Q: What does r2SCAN+U give for CoSc$_{2}$O$_{4}$ [Fd-3m]?
A: The Co RMS displacement per axis at 0 K is 0.041 angstrom, the Sc RMS displacement per axis at 0 K is 0.041 angstrom and the O RMS displacement per axis at 0 K is 0.053 angstrom.